First-principles data

Calculations on an isolated slab with 6 metal-atom layers built from bulk non-polar Pbcn HfO$_2$ in the (001) orientation (H$_2$O adsorbed on both surfaces at 1 per 28 Å² each, indexed to lattice parameters 4.9, 5.7 and 5.2 Å) with PBEsol on r2SCAN+rVV10 geometries (remark: the same calculation in r2SCAN+rVV10 missed its lab check) yield a surface energy (mean of both faces, relative to the crystal and free H2O at 0 K) of 0.7 J/m² and a [E(slab + n H$_2$O) − E(bare slab) − n E(H$_2$O)]/n of -1.751 eV. With HSE06 on r2SCAN+rVV10 geometries, we obtain for a free-standing (001) film of 6 cation layers cut from tetragonal (P42/nmc) ZrO2 (indexed on a 3.6 × 3.6 × 5.2 Å cell, with 2 × (O replaced by 2 F) on each face per 26 Å² cell) (remark: not checked against measurements; it may have no barrier to the lower form; only metastable) a surface energy (mean of both faces, relative to the crystal and free HF and H2O at 0 K) of -0.8 J/m², an E − E$_{ref}$ (ref.: bulk monoclinic P21/c with isolated HF and H$_2$O at 0 K) of -132.2 meV per cation, an E(products) − E(reactants) per O replaced by 2 F when the clean slab reacts with HF and liberates H$_2$O of -1.709 eV, a magnitude of the vacuum potential step across the slab of 0.03 eV and an ionisation energy change ΔIE from the bare film (bulk band-edge reference, two-face average) of 0.66 eV. Calculations on an isolated slab with 5 metal-atom layers built from bulk non-polar Pbcn Hf$_{0.5}$Zr$_{0.5}$O$_2$ in the (100) orientation (indices in the a, b, c = 4.9, 5.7, 5.2 Å setting, Hf/Zr alternating plane by plane, adsorbate-free) with one-shot HSE06 on r2SCAN+rVV10 orbitals and geometries (remark: not checked against measurements) yield a surface energy (mean of both faces) of 1.9 J/m², a ΔE vs. bulk monoclinic (P21/c) of 780.7 meV per cation and an energy of the parent bulk crystal relative to the bulk monoclinic (P21/c) phase of 82.2 meV per cation. With r2SCAN on r2SCAN+rVV10 geometries, we obtain for a free-standing (110)-cut membrane of rutile-structured TiO$_2$ (P42/mnm) comprising 4 cationic layers (biaxial strain ε = -2%, bare surfaces) (remark: not checked against measurements) a surface energy (mean of both faces, relative to the equally strained crystal) of 0.5 J/m² and a magnitude of the vacuum potential step across the slab of 0.00 eV.